Crystal  Symmetry  System  Functional  Remark  Result
hydroxylated m-HfO2(-111) with 2.3 terminal and 2.3 bridging OH groups per nm²  -  band of the antisymmetric Hf-O stretch of O bonded to four Hf (one mode per cell) at the reacting site before the step O-H* + O-Hf(OH)3* → (O)2Hf(OH)2* + H2O (earlier: HfCl4 binds at O-H and loses Cl as HCl, then H2O replaces the grafted group's Cl with OH, releasing HCl (three times)), 1.3 nm² cell  PBEsol  not checked against measurements; less sure, as it couples to atoms that were held  integrated IR absorption intensity per cell, polarised along the surface normal 2.2 km/mol
N2 Ta1 Ti1  I41/amd  Ga_{i} diffusion, an ordered alloy  r2SCAN  -  QTAIM (Bader) net atomic charge of Ga at the saddle point 1.01 e; μ(Ga) at the transition state 0 Bohr magnetons; relaxation volume at the saddle point 23.6 Å^3; minimum Ga-N distance at the transition state 1.84 Å; minimum Ga-Ti distance at the transition state 2.21 Å
Si(110) surface with each topmost Si atom bonded to one H atom  -  etch step (*Si)Si(OH)3 + H2O(g) → *SiH + Si(OH)4(g) (H2O breaking the last Si-Si back bond; once the site has reacted with 2 H2O), 1.25 nm² cell  rev-vdW-DF2//r2SCAN+rVV10  not checked against measurements; may include the relief of strain in an etched pit  ΔE (separated reactants → separated products) -2.32 eV; adsorbed product complex energy with respect to the isolated reactants -2.69 eV; desorption energy of the gas-phase product 0.37 eV
MgO  Fm-3m  Ni on Mg's site, in its lowest form at each charge  DD-r2SCAN  not checked against measurements  E(0/−1) - E_VBM 7.25 eV; shift per unit pressure of the (0/-1) defect level measured from the valence band edge, E_T − E_V 28 meV/GPa; shift per unit pressure of the (0/-1) trap depth measured from the conduction band edge, E_C − E_T 37 meV/GPa
antiparallel bilayer of CdCl2 on GaSe with its upper layer shifted 7/12 of the cell's long diagonal from AbbA AcB stacking  -  sites lettered from the bottom, anions in capitals, strained to a common lattice, AbbA BaC is at 1/3  r2SCAN+rVV10  not checked against measurements  E − E(AbbA BaC) 9.18 meV per unit cell; perpendicular distance between facing atomic planes of neighbouring layers 3.227 Å; potential step ΔV (upper minus lower vacuum) 58.0 mV
reactant complex of the gas-phase abstraction Ir(MeCp)(chd) + Cl → Ir(cyclo[CH2CHCHCHCHCH])(MeCp) + HCl  -  doublet; chd: 1,3-cyclohexadiene  PBE0-D3(BJ)//ωB97X-D3(BJ)  not checked against measurements  H − H(separated reactants) at 298 K -158.1 kJ/mol
thermal, non-plasma ALD of nickel films on Ni(111) from Ni(dmap)2 and NH3 in sequence  -  doses: 10 Pa for 2 s then 100 Pa for 10 s, with 5 s purges, dmap: 1-dimethylamino-2-propoxide  a mean-field microkinetic model on r2SCAN+rVV10//rev-vdW-DF2 (worse than guessing on published processes)  this model missed its lab check; the model has no sink for the precursor's carbon, so any that stays limits growth; saturation is unsure, as dense layers rebuild the surface; no growth of Ni, with solid C favoured; that may be false, as this functional puts deposition too far uphill  net Ni deposition per ALD cycle at 100 °C 0.00 atoms/nm²
reaction RhCp(CO)2* → RhCp(CO)* + CO* on Rh(211)  -  -  RPBE//rev-vdW-DF2  the path may not begin at the reactant's pose; it probably has a faster way to split  transition-state energy referenced to the vapour-phase reactant -2.45 eV
Si vacancy on Si/Ti-terminated C54 TiSi2(100)  -  ideal cut, with a the shortest axis and c the longest  RPBE  the same calculation in r2SCAN missed its lab check on pure metals' adatoms; its lowest form is Si vacancy plus Si on Ti's site plus Ti on Si's site; a lower path may exist; may depend on the cell's size; this ideal face wouldn't be stable in equilibrium  energy barrier to migration at right angles to [0-11] 1.37 eV; height of the saddle point above the unreconstructed defect for motion across [0-11] 0.97 eV
heterogeneous reaction MoBr4(gas) + 3 SiH3CH3(gas) → MoSi2(solid) + SiBr4(gas) + 3 H2(gas) + 3 CH4(gas)  -  -  optB88-vdW//rev-vdW-DF2  this method missed its lab check, putting depositions too far uphill  ΔE_elec of reaction -4.02 eV; Δ_rG at 200 °C, p_i = 1 bar for every gas -5.06 eV; Δ_rG at 300 °C, p_i = 1 bar for every gas -5.28 eV; Δ_rG at 400 °C, p_i = 1 bar for every gas -5.50 eV
O interstitial close to the Si(001)/HfSiO4 interface  -  0.8 Å into the Si from interface 2, the lower (001) face of Si against HfSiO4, bonded to 2 Si at charge 0, bonded to 1 Hf + 1 Si at charge -2  HSE06  one site in one model; one charge is only metastable; includes a wider rearrangement of the stack; the defect moves or rebonds away from this site; its depth differs with its charge; this method missed its lab check; includes rebonding  mass-weighted displacement ΔQ between charge states 0 and -2 16.6 amu^½ Å
a bilayer of BiTeI (Te-Bi-I from the bottom) sliding from AbC AcB to AbC BaC stacking  -  sites lettered from the bottom, anions in capitals  r2SCAN+rVV10  -  lattice parameter fixed to that of the isolated monolayer 4.352 Å
the reaction Al(CH3CH(CH2)CH3)* + H* → Al* + CH3CH(CH3)CH3* on Al/Ru-terminated RuAl(110)  -  -  rev-vdW-DF2  -  d_TS(Al-C), breaking bond 2.31 Å; transition-state C–H distance for the bond being formed 1.50 Å; imaginary frequency of the transition state (magnitude, rigid slab) 1263 cm⁻¹; net adsorbate charge at the transition state from Bader analysis 0.89 e; ΔZPE‡ (forward) -0.07 eV
sapphire (Al2O3)  -  yttrium–vacancy complex (Y_{Al}–Vac_{O}), net spin 1 μB at charge +1 and 0 μB at charge 0  HSE06  such values missed their lab check  Franck–Condon energy E_FC in final charge state +1, from the ground-state geometry of initial charge state 0 1.46 eV; Huang–Rhys factor on the q = +1 potential energy surface, starting from the q = 0 structure 22; 1D effective phonon energy ħΩ, charge +1, +1/0 CCD 58 meV; Franck–Condon energy E_FC in final charge state 0, from the ground-state geometry of initial charge state +1 1.42 eV; Huang–Rhys factor on the q = 0 potential energy surface, starting from the q = +1 structure 21; 1D effective phonon energy ħΩ, charge 0, +1/0 CCD 59 meV
Ta(NtBu)(NEt2)3 adsorbed on fluorinated rutile TiO2(110), with 5.2 terminal F and 5.2 bridging F per nm²  -  coverage 0.65 per nm², intact  r2SCAN+rVV10  the gap nearly closes, so it's sensitive to the cell and method; the surface is metastable, as it has a lower form  surface distortion energy 0.63 eV; adsorbate contribution to the deformation energy 1.38 eV; interaction energy of the strained adsorbate and surface in the distortion/interaction analysis -4.02 eV; nonlocal correlation contribution to the adsorption energy (dispersion) -1.04 eV
Ru1 Si1  Pm-3m  gold diffusion via vacancies, on Si's site, paired with a vacancy of Si  r2SCAN  -  QTAIM (Bader) net atomic charge of Au at the saddle point -0.29 e; μ(Au) at the transition state 0 Bohr magnetons; relaxation volume at the saddle point 8.5 Å^3; minimum Au-Ru distance at the transition state 2.43 Å
β-Si3N4  -  aluminum–carbon complex (Al_{Si}–C_{N}), in its lowest form at each charge  r2SCAN  not checked against measurements  relaxation volume in charge state 0 5.6 Å^3; strain derivative of the formation energy in charge state 0 under tensile biaxial strain in the (001) plane -309 meV/%; strain derivative of the defect formation energy for uniaxial stress along [100] (tensile strain positive), charge state 0, minimum over defect orientations -106 meV/%; highest slope of formation energy vs. tensile strain among defect orientations, uniaxial stress along [100], charge 0 -66 meV/%
NbB2  P6/mmm  Rh on Nb's site  optB86b-vdW on r2SCAN geometries  not checked against measurements  heat of solution of rhodium (references: bulk Rh and bulk Nb) 2.43 eV
a-InGaO (In:Ga = 2:1)  -  Ga atom (bonded to 5 O at 1.85 to 2.29 Å), defect-free, quenched sample 4  LAK on r2SCAN geometries  such values missed their lab check; a learned potential made the glass  C_Q (e²qQ/h) of ⁷¹Ga 19.9 MHz
loss of one I atom from adsorbed Hf(NH3)I to the Hf/N-terminated HfN(100) surface, leaving Hf(NH3)* and I*  -  -  RPBE//rev-vdW-DF2  the top lies below the separated reactants or products  activation barrier relative to the adsorbed reactant 0.35 eV
monolayer HfSe2 on a polar monolayer of α-In2Se3-type In2S3  -  1×1 on 1×1 cells, the polar layer strained to fit, the polar layer's dipole towards HfSe2, which lies on its fourfold side  rev-vdW-DF2  not checked against measurements  out-of-plane electrostatic potential difference Δφ, vacuum above minus below 1.484 V
acid dissociation [MoO2(C3H3O4)2(H2O)] ⇌ [MoO2(C3H2O4)(C3H3O4)(H2O)]⁻ + H⁺ in water  -  ligand, in any protonation state: malonate  r2SCAN-D4/SMD//B3LYP-D4 with no outer waters and a literature proton hydration energy  the same calculation in ωB97M-V/SMD missed its lab check; the method's mean absolute error on like measurements is 4.0 log units  negative base-10 logarithm of the acid dissociation constant at 25 °C -4.3
bare Re(0001) substrate  -  ordered monolayer of the amine C4H11N (R-NH2 → RNH2*, R = butyl), 5.08 molecules per nm², 1 per cell  BEEF-vdW on rev-vdW-DF2 geometries  this kind of calculation missed its lab check; such changes were mostly too negative  work function shift relative to the uncoated surface -3.01 eV
wurtzite AlN  -  beryllium–scandium complex (Be_{Al}–Sc_{Al}), charge 0, spin 1/2, about C1 symmetry, nucleus: N with 3 Al at 1.88 to 1.89 Å, with the most spin  HSE06  -  a_iso(¹⁴N) 22.8 MHz; dipolar hyperfine coupling T of ¹⁴N (A∥ = A_iso + 2T) 35.6 MHz; ¹⁴N NQCC 5.68 MHz; electric field gradient asymmetry parameter 0.01; Voronoi atomic spin population ρ 0.771 electrons; l = 0 projected spin population in the atom's PAW sphere 0.018 electrons